First-principles data

r2SCAN meta-GGA run on Au (gold) (space group Fm-3m, #225), sheared along [1-10] on (111), cell otherwise free to relax finished: smallest gold–gold separation at maximum stress between atoms that were neighbours at zero strain = 2.87 Å, length of the longest original Au–Au bond at the stress maximum = 3.04 Å